First-principles data

Q: What does r2SCAN give for B1 Ir1 Rh2 Zr1 [P4/mmm, tetragonal]?
A: The distance between the nearest iridium and boron atoms is 2.06 Å, the distance between the nearest rhodium and boron atoms is 2.06 Å and the distance between the nearest zirconium and rhodium atoms is 2.91 Å.

Q: What does r2SCAN+U give for SrCu(OH)4·H2O [P2/c, monoclinic]?
A: The distance between the nearest oxygen and hydrogen atoms is 0.96 Å, the distance between the nearest copper and oxygen atoms is 1.92 Å and the distance between the nearest strontium and oxygen atoms is 2.55 Å.

Q: What does r2SCAN+U+rVV10 give for Br8 Co2 Sb1 [C2/m, monoclinic]?
A: The distance between the nearest cobalt and bromine atoms is 2.32 Å and the distance between the nearest antimony and bromine atoms is 2.72 Å.

Q: What does r2SCAN+U give for Co1 Cr4 Mg1 O8 [F-43m, cubic]?
A: The distance between the nearest magnesium and oxygen atoms is 1.97 Å, the distance between the nearest cobalt and oxygen atoms is 1.98 Å and the distance between the nearest chromium and oxygen atoms is 2.00 Å.

Task: estimate the r2SCAN+rVV10 result for Eu1 S2 Tl1 [R-3m, rhombohedral].
Answer: distance between the nearest europium and sulfur atoms 2.82 Å and distance between the nearest thallium and sulfur atoms 3.17 Å

Q: What does r2SCAN+U+rVV10 give for Cl8 Cs1 Na1 V2 [R-3, rhombohedral]?
A: The distance between the nearest vanadium and chlorine atoms is 2.23 Å, the distance between the nearest sodium and chlorine atoms is 2.78 Å and the distance between the nearest cesium and chlorine atoms is 3.65 Å.

Q: What does r2SCAN give for Li7 O6 Pa1 [P1, triclinic]?
A: The distance between the nearest lithium and oxygen atoms is 1.84 Å and the distance between the nearest protactinium and oxygen atoms is 2.16 Å.

Q: What does r2SCAN give for Al5 Fe2 Hf4 [P2/m, monoclinic]?
A: The nearest-neighbour Fe–Fe distance is 2.52 Å, the distance between the nearest hafnium and iron atoms is 2.55 Å, the distance between the nearest iron and aluminum atoms is 2.60 Å and the nearest-neighbour Al–Al distance is 2.71 Å.

Task: estimate the r2SCAN result for La4 Ni3 Rh1 [Pmm2, orthorhombic].
Answer: nearest-neighbour Ni–Ni distance 2.65 Å, distance between the nearest nickel and rhodium atoms 2.86 Å, distance between the nearest lanthanum and nickel atoms 2.95 Å and distance between the nearest lanthanum and rhodium atoms 2.95 Å

Q: What does r2SCAN give for O3 Ra1 Tc1 [P6_3/mmc, hexagonal]?
A: The distance between the nearest technetium and oxygen atoms is 2.02 Å and the distance between the nearest radium and oxygen atoms is 2.95 Å.

Q: What does r2SCAN give for F8 Na1 Os1 [P4/nmm, tetragonal]?
A: The distance between the nearest osmium and fluorine atoms is 1.89 Å and the distance between the nearest sodium and fluorine atoms is 2.71 Å.

Task: estimate the r2SCAN result for Ga5 Mn1 Sc3 [Amm2, orthorhombic].
Answer: distance between the nearest manganese and gallium atoms 2.53 Å, nearest-neighbour Ga–Ga distance 2.59 Å and distance between the nearest scandium and gallium atoms 2.81 Å